Computed values

According to GGA-PBEsol, the (100) ordered Cd0.4Hg0.6Se0.4Te0.6 surface [Imm2] (6.8 Å thick) has a surface energy of 0.24 J/m2.